Computed values

Within GGA-PBE, Al$_2$Ga$_3$BN$_6$ (P3m1) is found to have a mass density of 4.737 g/cm³, an average nearest-neighbor distance ⟨d$_{NN}$⟩ of 1.838 Å, an a of 3.095 Å, a length of lattice vector c of 15.12 Å and a mean distance d$_{avg}$ of the 4 nearest atoms from the Ga site of 1.934 Å.